DFT results

Within r²SCAN+rVV10, a free-standing (10-10) film of 6 cation layers cut from wurtzite (P63mc) GaN (at -2% biaxial strain, bare) (remark: not checked against measurements; rough) is found to have an energy of a triplet state above the singlet of 3.2 eV.

Zn on the Al site in corundum (aluminum(III) oxide) (charge +1, spin 1, about C3 symmetry, nucleus: O with 3 Al at 1.90 to 1.99 Å and 1 Zn at 2.08 Å, with the most spin, mean of 3 alike) was studied in PBEsol on HSE06 geometries, where its isotropic ¹⁷O hyperfine coupling a equals -8.70 MHz, its axial ¹⁷O hyperfine coupling b (A∥ = a + 2b) equals -20.5 MHz, its quadrupole coupling eQVzz/h of ¹⁷O equals -4.30 MHz and its net spin on the atom (in its Voronoi cell) equals 0.262 electrons.

Within r²SCAN with semicore states, an O atom (bonded to 2 Ga and 1 Zn at 1.82 to 1.99 Å) in amorphous In-Ga-Zn oxide (In:Ga:Zn = 1:1:2) (defect-free, quenched sample 2) (remark: such values missed their lab check; a learned potential made the glass) is found to have a quadrupole coupling C_Q of ¹⁷O of 5.58 MHz.

Within r²SCAN+rVV10//rev-vdW-DF2, the reaction Rh(CH2CHCH2)3(g) + 18 HCOOH(g) → Rh(s) + 27 CO(g) + 33/2 H2(g) + 9 H2O(g) (remark: this method missed its lab check, putting depositions too far uphill) is found to have an electronic reaction energy of 30.85 eV, a reaction free energy with each gas at 1 bar (200 °C) of 3.59 eV, a reaction free energy with each gas at 1 bar (300 °C) of -1.09 eV and a reaction free energy with each gas at 1 bar (400 °C) of -5.79 eV.

An O atom (neighbours In at 2.05 Å (which has 3 O), In at 2.10 Å (6 O), In at 2.19 Å (6 O); 3.58 Å from the defect) at an O vacancy holding one H (charge 0; as H on metal; the missing O was bonded to 2 In and 2 Zn; nearest metals In at 2.0 Å, Zn at 2.0 Å, In at 2.2 Å, Zn at 2.7 Å and Ga at 3.6 Å) in amorphous multicomponent oxide with In, Ga and Zn cations in a mole ratio of 5:1:6 was studied in HSE06 on r²SCAN geometries (remark: a learned potential made the glass; this form is never the stable one in HSE06), where its net s spin on the atom (in its PAW sphere) equals 0.005 electrons and its net p spin on the atom (in its PAW sphere) equals 0.066 electrons.

Sb on Si's site in beta-Si3N4 in P63/m was studied in DD-RSH-CAM (remark: a charge may not be stable; the carriers may be the host's own; this method missed its lab check), where its lowest stable charge equals -5 e.

Within r²SCAN+rVV10, Si-doped polar orthorhombic ZrO2 (Pca2₁) with Si on 6.25% of cation sites ((111) film with εxx = εyy = 0% in the film plane, one quasirandom Zr30Si2O64 supercell, monodomain, index 1 for the long axis, index 3 for the polarization direction relative to fluorite) (remark: not checked against measurements) is found to have an elastic constant C44 of 77 GPa, an elastic constant C55 of 37 GPa and an elastic constant C66 of 87 GPa.

An N atom (bonded to 2 Si at 1.74 to 1.75 Å and 1 Ga at 1.92 Å; 3.0 Å from the defect's centre; 1.1 Å into the amorphous Si3N4 from the interface at the Ga face (0001) of GaN) at an N vacancy (charge 0; spin moment 1 μB; 1.4 Å into the GaN from the interface at the Ga face (0001) of GaN) in a stack of slab of GaN with Si3N4-covered polar faces was studied in HSE06 (remark: one small model of the interface), where its intrinsic-atomic-orbital (IAO) charge of N (ground state) equals -1.04 e.